Simulation summary

r2SCAN meta-GGA run on Dy6IrO12 (space group R-3) finished: size of the spin moment μS per iridium atom with spin-orbit interaction, neglecting 4f moments = 1.15 μ_B
HSE06 hybrid DFT run on YFeIrO6 (space group P-31c) finished: computed E_gap = 1.3 eV
r2SCAN meta-GGA run on GaAl8 (space group I4/mmm) (remark: metallic, and in good metals electrons carry most of the heat) finished: B/G = 2.43, longitudinal wave velocity = 6.48 km/s, shear wave velocity = 3.34 km/s, average elastic wave velocity vm = 3.74 km/s, θD = 442 K, minimum lattice thermal conductivity = 1.2 W/(m·K)
r2SCAN+SOC run on Fe4Co (space group Fmmm) finished: orbital moment μL of Co for spins parallel to the a axis = 0.069 μ_B, Co orbital moment for magnetization along the b axis = 0.065 μ_B